Relaxed structures from a DFT study of interstitial O near the interface of amorphous SiO2 on monolayer MoS2

They can include metastable forms and reference structures, such as a clean host or a free molecule. Learned potentials proposed many of the starting structures, and made any amorphous part.

A periodic cell (H8Mo16O87S32Si41, charge -2), relaxed in r2SCAN+rVV10:
184
Lattice="12.6898 0 0 0 10.9897 0 0 0 22.2049" pbc="T T T"
S 3.83 5.396 1.392
S 2.235 2.696 1.539
S 5.417 2.684 1.53
S 8.591 2.682 1.528
S 11.761 2.679 1.534
S 0.669 5.425 1.545
S 6.994 5.417 1.538
S 10.184 5.428 1.547
S 0.654 10.912 1.53
S 3.824 10.933 1.527
S 7.002 10.92 1.524
S 10.175 10.91 1.54
S 2.27 8.162 1.576
S 5.39 8.158 1.553
S 8.579 8.167 1.552
S 11.763 8.162 1.552
Mo 0.638 1.741 3.089
Mo 3.83 1.769 3.078
Mo 7.019 1.754 3.085
Mo 10.172 1.764 3.082
Mo 5.342 4.545 3.079
Mo 8.601 4.5 3.094
Mo 11.75 4.502 3.097
Mo 2.333 4.565 3.092
Mo 3.827 7.1 3.097
Mo 0.66 7.25 3.104
Mo 6.994 7.243 3.092
Mo 10.174 7.255 3.107
Mo 2.249 10.043 3.098
Mo 5.41 10.044 3.088
Mo 8.575 10.004 3.094
Mo 11.771 9.998 3.099
S 2.242 2.69 4.633
S 5.416 2.688 4.635
S 8.589 2.674 4.647
S 11.766 2.678 4.632
S 6.989 5.411 4.648
S 2.271 8.17 4.646
S 5.388 8.165 4.624
S 8.566 8.165 4.648
S 10.17 10.916 4.635
S 3.829 10.95 4.643
S 0.662 5.416 4.664
S 3.839 5.4 4.711
S 10.172 5.424 4.657
S 11.77 8.165 4.663
S 0.659 10.919 4.666
S 6.996 10.928 4.655
O 3.867 5.384 6.2
H 10.929 1.021 6.519
H 4.857 8.824 6.741
H 11.602 6.591 6.913
O 11.019 1.253 7.45
O 4.592 9.426 7.453
H 10.213 8.234 7.627
O 10.968 3.97 7.692
O 11.052 6.643 7.707
O 9.679 9.046 7.673
O 0.622 2.719 7.886
O 7.204 9.857 7.983
Si 11.681 2.569 8.067
Si 5.668 10.079 8.442
O 5.289 0.653 8.643
Si 10.863 5.301 8.606
Si 8.441 9.08 8.685
O 3.128 2.178 8.816
Si 1.575 2.369 9.158
O 7.991 7.595 9.166
O 9.389 5.37 9.273
O 5.555 3.113 9.445
Si 4.581 1.833 9.457
O 6.665 5.396 9.5
O 11.463 2.34 9.688
O 12.039 5.226 9.722
O 0.979 0.965 9.784
Si 8.063 6.139 9.809
O 5.592 9.396 9.915
O 8.804 9.863 10.059
O 1.362 3.532 10.296
Si 5.577 4.493 10.27
O 4.084 5.096 10.279
O 1.706 6.121 10.445
O 11.258 10.794 10.439
Si 12.192 1.122 10.463
Si 0.627 4.929 10.65
O 3.826 7.623 10.714
O 4.407 1.524 11.046
Si 3.199 6.195 11.044
Si 9.739 10.729 11.001
O 9.147 1.26 11.113
Si 4.602 8.957 11.083
O 3.483 10.101 11.35
O 8.139 6.092 11.436
O 5.92 4.359 11.865
O 12.492 1.509 12.017
O 10.597 6 11.991
Si 3.78 0.506 12.119
O 9.183 3.682 12.194
O 0.227 5.013 12.245
O 7.028 2.137 12.421
Si 8.652 2.158 12.362
Si 9.185 5.307 12.37
O 5.514 8.765 12.421
O 0.784 10.093 12.515
O 9.738 10.102 12.511
O 2.414 1.15 12.69
O 3.16 5.964 12.665
O 12.574 7.626 12.739
Si 0.88 0.688 12.89
Si 11.936 6.146 12.878
Si 6.118 3.309 13.064
O 4.838 0.139 13.3
Si 0.739 8.784 13.457
Si 5.821 9.866 13.575
O 7.35 10.353 13.584
O 9.13 1.352 13.709
O 4.717 2.813 13.717
O 2.255 8.232 13.695
Si 8.914 10.718 13.773
O 8.935 5.618 13.929
Si 2.836 6.752 14.04
O 6.953 3.917 14.328
O 0.473 0.891 14.432
O 11.483 5.999 14.433
O 4.213 6.864 14.9
O 0.103 9.286 14.879
O 1.684 6.033 14.954
O 5.512 9.188 14.998
Si 9.985 6.062 15.07
O 9.466 10.106 15.146
Si 4.137 2.879 15.236
O 2.862 3.835 15.24
O 9.428 7.504 15.539
Si 0.362 10.736 15.571
O 3.697 1.422 15.767
Si 6.837 3.72 15.935
Si 4.859 7.992 15.864
Si 1.893 4.839 16.04
O 5.259 3.508 16.23
O 10.009 5.017 16.301
Si 9.313 8.945 16.26
O 7.632 2.388 16.431
O 1.77 10.69 16.352
O 0.583 3.989 16.52
O 11.905 0.227 16.555
O 7.458 4.962 16.776
O 3.687 8.641 16.771
Si 2.761 0.829 16.945
O 6.009 7.431 16.872
O 7.901 9.186 17.037
O 10.565 8.99 17.258
O 2.572 5.424 17.396
O 9.713 1.171 17.494
Si 8.928 4.944 17.509
O 1.917 2.01 17.645
Si 8.455 2.109 17.814
Si 11.245 0.872 17.869
Si 0.696 3.058 17.876
Si 6.74 8.455 17.934
O 3.68 0.06 18.018
O 12.037 2.244 18.224
Si 3.894 9.448 18.171
O 9.013 3.554 18.327
O 9.257 6.182 18.458
O 5.482 9.305 18.546
O 0.037 8.595 18.686
Si 11.202 9.145 18.738
O 7.578 1.334 18.92
Si 2.193 5.273 18.987
O 1.101 4.054 19.081
O 11.282 10.75 19.053
O 7.511 7.875 19.22
O 2.76 8.879 19.167
H 6.814 1.737 19.335
O 1.501 6.613 19.537
Si 8.957 7.248 19.642
Si 1.33 8.218 19.618
O 10.169 8.347 19.706
O 3.563 4.935 19.766
H 3.603 5.023 20.727
O 8.84 6.437 21.009
O 0.908 8.75 21.065
H 8.771 6.91 21.851
H 1.454 8.578 21.853

A periodic cell (H8Mo16O87S32Si41, charge -1, net moment 1 μB), relaxed in r2SCAN+rVV10:
184
Lattice="12.6898 0 0 0 10.9897 0 0 0 22.2049" pbc="T T T"
S 0.653 0.145 1.535
S 6.992 0.144 1.523
S 10.173 0.137 1.523
S 3.82 0.151 1.53
S 2.236 2.904 1.539
S 5.412 2.893 1.53
S 8.589 2.885 1.527
S 11.763 2.891 1.53
S 0.655 5.646 1.48
S 3.815 5.628 1.542
S 7.004 5.634 1.522
S 10.185 5.631 1.542
S 5.407 8.382 1.53
S 8.592 8.387 1.524
S 11.745 8.38 1.533
S 2.251 8.385 1.568
Mo 0.657 1.975 3.089
Mo 3.833 1.978 3.088
Mo 7.001 1.974 3.083
Mo 10.164 1.965 3.084
Mo 2.195 4.746 3.104
Mo 5.427 4.72 3.088
Mo 8.582 4.712 3.086
Mo 11.792 4.746 3.087
Mo 0.641 7.439 3.088
Mo 3.83 7.456 3.094
Mo 7.009 7.466 3.074
Mo 10.168 7.466 3.088
Mo 2.242 10.236 3.098
Mo 5.407 10.223 3.082
Mo 8.58 10.213 3.076
Mo 11.755 10.218 3.088
S 6.996 0.142 4.639
S 10.155 0.128 4.627
S 3.829 0.156 4.647
S 5.418 2.89 4.644
S 8.588 2.882 4.644
S 11.76 2.898 4.627
S 7.007 5.641 4.643
S 10.165 5.63 4.646
S 0.626 5.663 4.646
S 2.238 8.385 4.649
S 5.423 8.376 4.617
S 8.581 8.383 4.639
S 11.75 8.386 4.65
S 0.647 0.149 4.651
S 2.24 2.89 4.654
S 3.83 5.629 4.656
O 0.557 5.743 6.146
H 4.917 8.933 6.696
O 11.19 1.303 7.145
H 11.91 6.463 7.113
O 4.664 9.557 7.39
H 10.984 0.423 7.476
O 11.028 3.88 7.701
H 10.337 8.261 7.678
O 11.172 6.561 7.758
O 9.81 9.078 7.761
O 0.71 2.652 7.94
O 7.285 9.805 8.001
Si 11.766 2.495 8.058
Si 5.748 10.051 8.464
Si 10.927 5.212 8.624
Si 8.516 9.028 8.722
O 5.42 0.615 8.777
O 3.189 2.072 8.885
O 8.098 7.518 9.117
Si 1.633 2.271 9.223
O 9.433 5.271 9.252
Si 4.654 1.797 9.537
O 5.583 3.106 9.453
O 6.708 5.37 9.497
O 11.478 2.177 9.648
O 1.017 0.855 9.807
O 12.06 5.057 9.779
Si 8.133 6.071 9.794
O 5.614 9.23 9.856
O 8.818 9.779 10.124
Si 5.619 4.482 10.287
O 4.14 5.115 10.268
O 1.405 3.41 10.38
O 11.283 10.685 10.443
Si 12.227 1.01 10.479
O 1.716 6.01 10.458
Si 0.655 4.812 10.707
O 3.732 7.626 10.729
O 9.194 1.181 11.14
O 4.493 1.545 11.134
Si 3.202 6.158 11.053
Si 4.606 8.912 11.054
Si 9.775 10.646 11.051
O 3.562 10.128 11.284
O 8.202 6.034 11.419
O 5.946 4.327 11.879
O 12.507 1.418 12.027
O 10.648 5.941 12.01
Si 3.831 0.482 12.147
O 9.23 3.617 12.188
O 0.263 4.93 12.302
O 7.061 2.096 12.412
Si 8.686 2.1 12.373
Si 9.233 5.243 12.366
O 5.518 8.708 12.388
O 0.834 10.028 12.527
O 9.797 10.04 12.564
O 2.444 1.106 12.685
O 3.198 5.913 12.67
O 12.629 7.555 12.764
Si 0.92 0.622 12.902
Si 11.976 6.081 12.915
Si 6.137 3.254 13.063
O 4.843 0.05 13.345
Si 0.782 8.724 13.477
O 7.372 10.296 13.531
Si 5.851 9.782 13.559
O 9.141 1.296 13.729
O 4.736 2.741 13.713
O 2.303 8.185 13.717
Si 8.925 10.663 13.793
O 8.956 5.542 13.922
Si 2.859 6.692 14.045
O 6.957 3.855 14.338
O 0.531 0.83 14.447
O 11.492 5.957 14.464
O 1.678 5.971 14.922
O 4.221 6.785 14.932
O 0.137 9.23 14.893
O 5.612 9.062 14.975
Si 9.984 6.003 15.075
Si 4.14 2.804 15.224
O 2.901 3.807 15.237
O 9.421 10.054 15.187
O 9.393 7.438 15.53
Si 0.348 10.685 15.587
O 3.631 1.357 15.729
Si 6.849 3.624 15.939
Si 4.891 7.923 15.864
Si 1.882 4.781 16.01
O 5.277 3.367 16.243
O 10.001 4.967 16.314
Si 9.309 8.867 16.273
O 7.69 2.308 16.407
O 11.82 0.179 16.488
O 0.584 3.901 16.475
O 1.7 10.663 16.467
O 3.734 8.648 16.734
O 7.444 4.87 16.797
O 6 7.354 16.919
Si 2.746 0.8 16.963
O 7.921 9.102 17.102
O 10.587 8.89 17.24
O 2.517 5.396 17.374
Si 8.919 4.877 17.518
O 9.676 1.065 17.609
O 1.963 2.01 17.689
Si 8.439 2.062 17.838
Si 11.236 0.783 17.861
Si 0.682 3.005 17.852
O 3.719 0.049 18.005
Si 6.741 8.372 17.968
Si 3.921 9.434 18.145
O 12.046 2.153 18.192
O 9.036 3.492 18.34
O 9.218 6.125 18.467
O 5.512 9.295 18.544
O 0.058 8.456 18.655
Si 11.233 9.036 18.715
H 6.866 0.759 18.809
O 7.412 1.533 18.965
Si 2.174 5.206 18.969
O 11.35 10.64 19.023
O 1.037 4.031 19.053
O 2.783 8.857 19.128
O 7.48 7.796 19.281
O 1.611 6.571 19.582
Si 1.37 8.167 19.589
H 3.883 3.958 19.731
Si 8.952 7.192 19.66
O 10.189 8.257 19.691
O 3.503 4.836 19.806
O 0.926 8.749 21.015
O 8.905 6.508 21.105
H 8.082 6.193 21.492
H 1.504 8.654 21.788

A periodic cell (H8Mo16O87S32Si41), relaxed in r2SCAN+rVV10:
184
Lattice="12.6898 0 0 0 10.9897 0 0 0 22.2049" pbc="T T T"
S 0.648 0.074 1.503
S 3.819 0.074 1.5
S 6.991 0.074 1.503
S 10.166 0.069 1.5
S 2.235 2.827 1.503
S 5.412 2.823 1.504
S 8.584 2.818 1.506
S 11.757 2.82 1.504
S 0.654 5.569 1.51
S 3.825 5.565 1.513
S 6.999 5.564 1.515
S 10.18 5.561 1.521
S 2.249 8.306 1.543
S 5.412 8.312 1.514
S 8.584 8.322 1.512
S 11.753 8.308 1.507
Mo 0.653 1.903 3.061
Mo 3.823 1.909 3.054
Mo 6.997 1.904 3.062
Mo 10.169 1.9 3.061
Mo 5.41 4.649 3.068
Mo 8.585 4.643 3.069
Mo 11.765 4.648 3.068
Mo 2.239 4.652 3.069
Mo 0.647 7.394 3.073
Mo 3.832 7.389 3.076
Mo 7.006 7.399 3.067
Mo 10.169 7.403 3.065
Mo 8.577 10.145 3.061
Mo 11.754 10.144 3.058
Mo 2.235 10.155 3.065
Mo 5.405 10.153 3.062
S 0.646 0.075 4.622
S 3.813 0.089 4.608
S 6.992 0.075 4.62
S 10.159 0.062 4.603
S 2.239 2.816 4.621
S 5.408 2.815 4.621
S 8.585 2.81 4.625
S 11.758 2.817 4.61
S 0.654 5.564 4.632
S 3.826 5.559 4.631
S 6.999 5.564 4.623
S 10.172 5.565 4.613
S 2.239 8.319 4.627
S 5.416 8.314 4.615
S 8.584 8.318 4.627
S 11.752 8.319 4.625
H 4.88 9.355 6.697
H 10.639 6.304 6.752
O 10.895 1.291 7.201
O 4.947 10.138 7.254
H 10.841 0.379 7.512
O 10.784 3.87 7.723
O 10.835 6.495 7.683
O 0.458 2.705 7.819
H 10.519 8.262 7.818
O 10.022 9.096 7.912
O 7.476 9.687 7.969
Si 11.536 2.487 8.061
O 3.781 1.514 8.47
Si 5.995 10.086 8.475
O 3 2.727 8.746
Si 10.687 5.192 8.658
Si 8.68 9.001 8.804
Si 1.425 2.459 9.105
O 6.037 0.564 9.162
O 8.258 7.503 9.213
O 9.24 5.134 9.38
O 5.688 3.182 9.477
Si 5.014 1.731 9.572
O 6.54 5.563 9.587
O 5.545 9.001 9.587
O 1.002 0.99 9.703
O 11.399 2.214 9.671
O 11.899 5.261 9.722
Si 8.031 6.085 9.909
O 8.854 9.809 10.192
O 1.15 3.553 10.27
Si 5.525 4.544 10.334
O 4.013 5.092 10.284
O 1.615 6.111 10.432
O 11.312 10.735 10.449
Si 12.238 1.071 10.468
Si 0.49 4.971 10.66
O 3.683 7.631 10.772
Si 4.64 8.892 10.91
O 4.51 1.639 11.108
Si 3.103 6.174 11.057
O 3.683 10.187 11.101
Si 9.817 10.701 11.095
O 9.201 1.221 11.175
O 8.077 6.034 11.53
O 5.839 4.367 11.924
O 12.568 1.467 12.002
Si 3.877 0.495 12.057
O 10.528 6.056 12.052
O 9.227 3.657 12.223
O 5.633 8.764 12.192
O 0.131 5.028 12.255
Si 8.668 2.145 12.397
O 7.042 2.159 12.401
Si 9.163 5.274 12.439
O 0.842 10.057 12.505
O 2.487 1.088 12.612
O 9.88 10.114 12.61
O 3.075 5.904 12.667
O 12.551 7.632 12.765
Si 0.963 0.647 12.88
Si 11.879 6.174 12.927
Si 6.091 3.28 13.085
O 4.862 0.026 13.261
Si 5.899 9.775 13.434
Si 0.748 8.769 13.474
O 7.407 10.323 13.455
O 4.713 2.729 13.749
O 2.251 8.193 13.717
O 9.112 1.347 13.758
Si 8.937 10.711 13.802
O 8.915 5.527 14.004
Si 2.793 6.697 14.048
O 0.592 0.871 14.428
O 6.917 3.878 14.358
O 11.449 6.017 14.485
O 5.66 8.987 14.813
O 1.625 5.985 14.944
O 4.174 6.788 14.906
O 0.111 9.294 14.884
Si 9.953 6.029 15.127
O 9.385 10.09 15.203
Si 4.117 2.818 15.259
O 2.894 3.843 15.278
O 9.342 7.462 15.557
Si 0.33 10.747 15.576
O 3.59 1.376 15.759
Si 4.895 7.946 15.776
Si 6.831 3.636 15.959
Si 1.851 4.804 16.035
O 5.261 3.371 16.278
Si 9.275 8.901 16.281
O 11.775 0.256 16.436
O 7.678 2.319 16.413
O 10.008 5.001 16.37
O 0.56 3.912 16.493
O 1.64 10.709 16.518
O 3.772 8.763 16.613
O 7.438 4.876 16.822
O 5.977 7.384 16.865
Si 2.708 0.831 17
O 7.892 9.141 17.113
O 10.566 8.917 17.232
O 2.462 5.44 17.404
O 9.644 1.055 17.64
Si 8.909 4.875 17.553
O 1.947 2.049 17.738
Si 11.216 0.803 17.845
Si 8.412 2.06 17.849
Si 0.65 3.028 17.877
Si 6.707 8.382 17.941
O 3.68 0.065 18.035
Si 3.905 9.449 18.08
O 12.015 2.17 18.205
O 9.017 3.482 18.365
O 9.205 6.102 18.533
O 5.478 9.293 18.528
O 0.015 8.417 18.666
Si 11.211 9.049 18.703
H 6.795 0.787 18.777
O 7.368 1.535 18.966
Si 2.132 5.225 18.997
O 2.762 8.791 19.008
O 11.376 10.649 18.995
O 0.983 4.062 19.078
O 7.441 7.784 19.25
H 3.958 4.05 19.539
Si 1.357 8.168 19.558
O 1.577 6.571 19.667
Si 8.919 7.223 19.66
O 10.145 8.3 19.687
O 3.47 4.829 19.814
O 0.983 8.847 20.972
O 8.855 6.606 21.145
H 8.061 6.132 21.413
H 1.616 8.776 21.699

A periodic cell (H8Mo16O87S32Si41), relaxed in r2SCAN+rVV10:
184
Lattice="12.6898 0 0 0 10.9897 0 0 0 22.2049" pbc="T T T"
S 10.154 0.044 1.515
S 0.635 0.052 1.523
S 3.804 0.053 1.517
S 6.977 0.051 1.517
S 2.219 2.809 1.52
S 5.398 2.804 1.516
S 8.572 2.797 1.517
S 11.742 2.801 1.52
S 3.808 5.546 1.531
S 6.986 5.544 1.526
S 10.165 5.541 1.532
S 0.639 5.55 1.533
S 5.396 8.29 1.53
S 8.572 8.297 1.528
S 11.738 8.284 1.531
S 2.234 8.287 1.566
Mo 0.639 1.884 3.078
Mo 3.809 1.89 3.068
Mo 6.984 1.884 3.073
Mo 10.155 1.878 3.073
Mo 2.225 4.632 3.09
Mo 5.397 4.628 3.081
Mo 8.575 4.623 3.08
Mo 11.743 4.63 3.085
Mo 0.633 7.375 3.096
Mo 3.819 7.369 3.095
Mo 6.991 7.377 3.081
Mo 10.152 7.374 3.086
Mo 2.222 10.137 3.087
Mo 5.391 10.132 3.077
Mo 8.563 10.122 3.075
Mo 11.74 10.122 3.078
S 10.144 0.041 4.616
S 0.631 0.057 4.642
S 3.804 0.074 4.624
S 6.977 0.057 4.633
S 2.226 2.795 4.638
S 5.397 2.796 4.633
S 8.572 2.79 4.636
S 11.741 2.796 4.622
S 3.816 5.538 4.648
S 6.988 5.541 4.636
S 10.151 5.54 4.64
S 2.227 8.3 4.648
S 5.405 8.295 4.632
S 8.567 8.294 4.642
S 11.734 8.296 4.646
S 0.633 5.542 4.653
H 4.637 9.133 6.776
O 10.712 1.37 7.186
H 11.803 6.669 7.176
O 4.599 9.93 7.316
H 10.637 0.447 7.46
O 10.87 3.948 7.657
H 10.358 8.505 7.694
O 0.412 2.558 7.801
O 11.043 6.634 7.769
O 9.819 9.31 7.765
O 7.224 9.758 7.838
Si 11.475 2.501 8.035
Si 5.753 10.125 8.422
O 2.838 1.58 8.567
O 3.857 2.638 8.581
Si 10.862 5.251 8.625
Si 8.473 9.126 8.651
O 5.697 0.672 8.917
O 8.231 7.581 9.025
Si 1.369 2.141 9.05
O 9.407 5.301 9.315
Si 4.996 1.947 9.581
O 11.291 2.232 9.648
O 6.688 5.591 9.599
O 0.732 0.767 9.671
O 12.095 5.089 9.661
O 5.544 9.13 9.681
O 6.03 3.161 9.766
Si 8.161 6.204 9.827
O 8.566 9.911 10.06
O 1.35 3.33 10.167
Si 12.007 1.003 10.436
O 4.22 5.038 10.363
O 1.791 5.912 10.357
O 11.045 10.702 10.396
Si 5.763 4.594 10.467
Si 0.679 4.76 10.593
O 3.756 7.585 10.773
O 4.393 1.643 11.045
Si 4.609 8.918 10.968
Si 9.548 10.71 11.025
O 9.029 1.259 11.129
Si 3.231 6.102 11.057
O 3.574 10.154 11.129
O 8.262 6.22 11.444
Si 3.756 0.518 12.005
O 12.387 1.379 11.965
O 10.688 5.895 11.963
O 6.06 4.549 12.073
O 9.146 3.692 12.161
O 0.291 4.87 12.188
O 5.575 8.845 12.276
Si 8.605 2.18 12.391
Si 9.235 5.312 12.357
O 2.34 1.103 12.505
O 6.986 2.2 12.503
O 0.774 9.989 12.458
O 9.581 10.068 12.513
O 3.121 5.871 12.665
O 12.661 7.492 12.738
Si 0.84 0.593 12.804
Si 12.019 6.011 12.863
O 4.733 0.125 13.245
Si 6.162 3.399 13.207
Si 0.767 8.704 13.44
Si 5.762 9.884 13.514
O 9.119 1.359 13.716
O 2.296 8.188 13.687
O 7.26 10.445 13.654
O 4.74 2.896 13.798
Si 8.841 10.735 13.806
O 8.973 5.607 13.911
Si 2.818 6.683 14.027
O 0.502 0.819 14.359
O 11.529 5.866 14.411
O 7.01 3.907 14.496
O 1.635 5.983 14.916
O 4.193 6.76 14.89
O 5.441 9.111 14.885
O 0.124 9.232 14.851
Si 10.036 6.006 15.056
O 9.438 10.088 15.145
Si 4.157 2.885 15.314
O 2.894 3.852 15.345
O 9.52 7.468 15.515
Si 0.368 10.696 15.527
O 3.699 1.406 15.765
Si 4.842 7.928 15.798
Si 6.862 3.663 16.089
Si 1.845 4.838 16.05
Si 9.347 8.901 16.235
O 10.015 4.971 16.295
O 1.757 10.673 16.346
O 5.277 3.447 16.358
O 11.894 0.208 16.489
O 7.665 2.321 16.545
O 0.571 3.932 16.524
O 3.696 8.587 16.731
O 6.013 7.371 16.789
Si 2.769 0.793 16.938
O 7.486 4.889 16.956
O 7.928 9.104 17.023
O 10.589 8.963 17.245
O 2.449 5.513 17.4
O 9.721 1.057 17.594
Si 9.012 4.88 17.562
O 1.957 1.98 17.674
Si 11.285 0.796 17.859
Si 8.517 2.07 17.915
Si 0.709 3.006 17.877
Si 6.75 8.353 17.872
O 3.701 0.001 17.99
Si 3.914 9.388 18.124
O 12.065 2.172 18.226
O 9.169 3.491 18.372
O 9.375 6.112 18.513
O 5.515 9.242 18.495
O 0.055 8.441 18.664
Si 11.247 9.069 18.714
H 6.988 0.801 18.974
Si 2.174 5.249 18.994
O 11.408 10.664 19.032
O 7.569 1.552 19.117
O 1.105 4.014 19.084
O 2.793 8.808 19.134
O 7.508 7.737 19.16
H 4.079 4.173 19.47
Si 8.984 7.217 19.629
Si 1.363 8.165 19.603
O 1.567 6.562 19.687
O 10.186 8.317 19.699
O 3.556 4.92 19.769
O 0.931 8.812 21.014
O 8.868 6.599 21.11
H 8.05 6.167 21.372
H 1.546 8.748 21.756

A periodic cell (H8Mo16O87S32Si41), relaxed in r2SCAN+rVV10:
184
Lattice="12.6898 0 0 0 10.9897 0 0 0 22.2049" pbc="T T T"
S 0.612 0.049 1.527
S 6.954 0.048 1.521
S 10.13 0.041 1.518
S 3.78 0.05 1.521
S 2.196 2.806 1.524
S 5.375 2.8 1.52
S 8.549 2.794 1.521
S 11.719 2.798 1.523
S 0.616 5.547 1.536
S 3.785 5.543 1.534
S 6.963 5.541 1.529
S 10.142 5.538 1.536
S 5.373 8.287 1.534
S 8.549 8.293 1.531
S 11.715 8.282 1.534
S 2.211 8.284 1.571
Mo 0.616 1.881 3.081
Mo 3.786 1.887 3.072
Mo 6.96 1.88 3.077
Mo 10.132 1.875 3.077
Mo 2.202 4.628 3.094
Mo 5.374 4.625 3.084
Mo 8.552 4.62 3.084
Mo 11.72 4.627 3.089
Mo 0.61 7.372 3.1
Mo 3.795 7.366 3.099
Mo 6.968 7.374 3.085
Mo 10.129 7.371 3.089
Mo 2.199 10.133 3.091
Mo 5.368 10.129 3.081
Mo 8.54 10.119 3.079
Mo 11.716 10.119 3.082
S 10.12 0.038 4.62
S 0.607 0.054 4.646
S 3.781 0.07 4.628
S 6.954 0.053 4.637
S 2.203 2.792 4.641
S 5.374 2.793 4.637
S 8.549 2.787 4.639
S 11.718 2.793 4.625
S 6.965 5.538 4.639
S 10.128 5.537 4.643
S 5.383 8.291 4.635
S 8.544 8.291 4.646
S 11.711 8.293 4.649
S 0.61 5.539 4.656
S 3.793 5.534 4.652
S 2.204 8.296 4.652
H 4.644 9.131 6.777
O 10.723 1.365 7.187
H 11.803 6.658 7.163
O 4.606 9.927 7.318
H 10.645 0.444 7.465
O 10.877 3.945 7.657
H 10.369 8.506 7.695
O 0.42 2.558 7.801
O 11.052 6.63 7.767
O 9.826 9.308 7.761
O 7.232 9.756 7.834
Si 11.483 2.499 8.035
Si 5.762 10.126 8.42
O 2.848 1.582 8.565
O 3.866 2.64 8.579
Si 10.87 5.249 8.624
Si 8.481 9.126 8.649
O 5.706 0.675 8.909
Si 1.378 2.141 9.049
O 8.24 7.582 9.026
O 9.416 5.301 9.315
Si 5.005 1.948 9.577
O 11.3 2.231 9.648
O 6.697 5.592 9.599
O 0.742 0.767 9.671
O 12.103 5.087 9.661
O 5.557 9.137 9.684
O 6.04 3.162 9.765
Si 8.17 6.204 9.827
O 8.575 9.914 10.056
O 1.359 3.331 10.166
Si 12.017 1.003 10.436
O 4.229 5.037 10.362
O 1.8 5.912 10.355
O 11.055 10.702 10.395
Si 5.772 4.595 10.467
Si 0.688 4.761 10.592
O 3.768 7.584 10.766
O 4.404 1.641 11.04
Si 4.618 8.918 10.967
Si 9.557 10.711 11.022
O 9.039 1.26 11.127
Si 3.24 6.103 11.055
O 3.581 10.153 11.13
O 8.271 6.22 11.445
Si 3.765 0.518 12.003
O 12.396 1.379 11.965
O 10.697 5.896 11.963
O 6.069 4.549 12.073
O 9.155 3.692 12.161
O 0.301 4.871 12.188
O 5.58 8.842 12.279
Si 8.615 2.18 12.389
Si 9.244 5.312 12.356
O 2.35 1.105 12.502
O 6.996 2.2 12.502
O 0.785 9.991 12.457
O 9.588 10.067 12.51
O 3.131 5.874 12.663
O 12.67 7.493 12.738
Si 0.851 0.594 12.803
Si 12.028 6.012 12.863
O 4.743 0.126 13.242
Si 6.171 3.398 13.206
Si 0.776 8.706 13.439
Si 5.77 9.884 13.514
O 9.128 1.358 13.714
O 2.305 8.189 13.686
O 7.268 10.444 13.652
O 4.75 2.896 13.797
Si 8.85 10.734 13.803
O 8.983 5.606 13.912
Si 2.828 6.685 14.026
O 0.514 0.82 14.358
O 11.539 5.867 14.411
O 7.02 3.906 14.495
O 0.134 9.234 14.85
O 1.645 5.985 14.915
O 4.203 6.762 14.888
O 5.448 9.115 14.887
Si 10.046 6.006 15.056
O 9.447 10.087 15.141
Si 4.167 2.885 15.313
O 2.906 3.854 15.345
O 9.528 7.466 15.516
Si 0.377 10.698 15.527
O 3.707 1.406 15.763
Si 4.851 7.929 15.798
Si 1.856 4.839 16.05
Si 6.872 3.662 16.088
Si 9.356 8.901 16.234
O 10.025 4.971 16.295
O 1.765 10.675 16.348
O 5.287 3.446 16.358
O 11.902 0.212 16.486
O 7.676 2.321 16.545
O 0.582 3.933 16.523
O 3.704 8.586 16.732
O 6.023 7.373 16.788
Si 2.778 0.794 16.937
O 7.496 4.889 16.955
O 7.938 9.106 17.022
O 10.599 8.965 17.243
O 2.458 5.515 17.399
O 9.731 1.057 17.596
Si 9.021 4.88 17.562
O 1.968 1.982 17.674
Si 11.296 0.798 17.857
Si 8.527 2.071 17.915
Si 0.719 3.008 17.877
Si 6.76 8.355 17.871
O 3.711 0.002 17.989
Si 3.924 9.388 18.124
O 12.075 2.173 18.225
O 9.178 3.491 18.372
O 9.384 6.112 18.514
O 5.524 9.243 18.494
O 0.065 8.44 18.659
Si 11.258 9.07 18.711
H 6.997 0.802 18.974
Si 2.184 5.251 18.994
O 11.421 10.664 19.029
O 7.577 1.553 19.117
O 1.115 4.016 19.084
O 2.802 8.811 19.135
O 7.518 7.739 19.158
H 4.089 4.175 19.474
Si 8.994 7.219 19.628
Si 1.371 8.167 19.602
O 1.577 6.564 19.687
O 10.197 8.318 19.696
O 3.565 4.923 19.77
O 0.934 8.815 21.01
O 8.876 6.604 21.11
H 8.058 6.171 21.37
H 1.545 8.75 21.756
